Within r2SCAN, Zn3SSeTe (Imm2) is found to have a theoretical band gap of 1.49 eV.

Within PBE0@PBE, Cs2NaLuCl6 double perovskite (Fm-3m) is found to have a theoretical band gap of 7.40 eV.

InBAs2 (P-4m2) (+1.5% biaxial strain in the (001) plane) was studied in PBE, where its theoretical band gap equals 0.00 eV.

Within HSE06@PBE, ordered Hf0.5Zr0.5SnS4 (P3m1) (+0.8% biaxial strain in the (0001) plane) is found to have a theoretical band gap of 1.90 eV.

Within HSE06@PBE, ordered Ga0.75Al0.25P0.875As0.125 (P3m1) (+1.5% biaxial strain in the (0001) plane) is found to have a theoretical band gap of 1.86 eV.

Within PW91, RuCuAl4 (I422) (+1% uniaxial strain along [110]) is found to have a theoretical band gap of 0.00 eV.

A freestanding sheet of InTe (indium monotelluride) (-1% biaxial strain in its plane) was studied in GLLB-SC, where its theoretical band gap equals 2.52 eV.

Within HSE06, CaCdF4 (P4/mmm) (-0.8% biaxial strain in the (100) plane) is found to have a theoretical band gap of 6.20 eV.